First-principles data

We ran r2SCAN+D3(BJ) on Rb$_4$OBr$_2$(100) surface (space group I4/mmm) (13.5 Å film) and found that its VBM depth below vacuum is 2.25 eV.

We ran r2SCAN+D3(BJ)-ATM on Sc$_6$TeO$_{12}$(11-20) surface (space group R-3) (9.2 Å film) and found that its VBM depth below vacuum is 5.46 eV.

We ran DFT-PBEsol on the (010) surface of Al2NP (space group Cm) (6.9 Å film) and found that its VBM depth below vacuum is 5.50 eV.

We ran vdW-DF3-opt2 on the (100) surface of KBa2BiO5 (space group Immm) (8.6 Å film) and found that its VBM depth below vacuum is 4.26 eV.

When the (100) surface plane of Bi$_2$O$_2$S (bismuth oxysulfide) (space group Pnnm) (3.8 Å film) is calculated with DFT-HSE06, the VBM depth below vacuum is 5.53 eV.

When an atomically thin sheet of TlGeF$_2$Br (space group P2$_1$/m) (3 layers) is calculated with TM, the VBM depth below vacuum is 5.88 eV.

We ran DFT-HSE06 on 2H-cuprous aluminate(10-10) surface (4.9 Å film) and found that its VBM depth below vacuum is 5.43 eV.

We ran DFT-HSE06 on BaO$_3$(010) surface (space group Aea2) (14.3 Å film) and found that its VBM depth below vacuum is 5.27 eV.

We ran DFT-PBEsol on the (10-10) surface plane of CsCaI$_3$ (cesium calcium iodide) (space group R-3c) (5.0 Å film) and found that its VBM depth below vacuum is 6.42 eV.

We ran revTPSS on the (110) surface of Li2SiO3 (space group Cmc21) (4.7 Å film) and found that its VBM depth below vacuum is 5.59 eV.

We ran DFT-HSE06 on Cs$_2$RuO$_2$Cl$_4$(101) surface (space group I4/mmm) (11.6 Å film) and found that its VBM depth below vacuum is 7.25 eV.

We ran DFT-r2SCAN on an atomically thin sheet of GeSe (germanium selenide) (remark: doubtful) and found that its VBM depth below vacuum is 5.93 eV.

When ordered Ga$_{0.5}$Al$_{0.5}$Bi(11-20) surface (space group R3m) (11.2 Å film) is calculated with DFT-HSE06, the VBM depth below vacuum is 4.49 eV.

We ran DFT-r2SCAN on an atomically thin sheet of VCl$_3$ (vanadium(III) chloride) (space group R-3) (1 layer) and found that its VBM depth below vacuum is 6.53 eV.

When the (100) surface of Zn2NBr (space group Pna21) (6.2 Å film) is calculated with SOGGA, the VBM depth below vacuum is 5.59 eV.

We ran DFT-HSE06 on the (010) surface of InGa3PSb3 (space group P1) (4.3 Å film) and found that its VBM depth below vacuum is 5.39 eV.

When ordered Mg$_{0.2}$Cd$_{0.8}$O(001) surface (space group I4/m) (6.9 Å film) is calculated with HSE12, the VBM depth below vacuum is 5.69 eV.

When KNaZnO$_2$(010) surface (space group C2/c) (9.6 Å film) is calculated with SCAN+rVV10, the VBM depth below vacuum is 2.68 eV.

We ran DFT-r2SCAN on the (001) surface plane of In$_2$O$_3$ (indium(III) oxide) (space group C2/m) (13.2 Å film) and found that its VBM depth below vacuum is 6.72 eV. As measured, In2O3 (Ia-3) has an ionisation energy of 8.15 eV.

When the (110) surface of Pb2SeTe (space group I41/amd) (8.9 Å film) is calculated with DFT-r2SCAN, the VBM depth below vacuum is 4.93 eV.

When LaSeCl(100) surface (space group Pnma) (11.3 Å film) is calculated with r2SCAN+SOC, the VBM depth below vacuum is 5.92 eV.

When the (010) surface plane of SrSiO$_3$ (strontium metasilicate) (space group Pna2$_1$) (16.9 Å film) is calculated with DFT-PBEsol, the VBM depth below vacuum is 5.57 eV.

When BeCdHgTe$_3$(010) surface (space group Cm) (6.5 Å film) is calculated with DFT-r2SCAN, the VBM depth below vacuum is 5.41 eV.

When the (110) surface of YSO (space group Cmce) (10.2 Å film) is calculated with DFT-r2SCAN, the VBM depth below vacuum is 4.37 eV.